Calculated properties

Task: estimate the a switching path (energies and Berry phases in r2SCAN) result for wurtzite LiF (P63mc).
Answer: intrinsic coercive field 10.4 MV/cm

Q: What does r2SCAN meta-GGA give for Na3V2Te2O12 (#1)?
A: The V/N is 13.9 A^3/atom.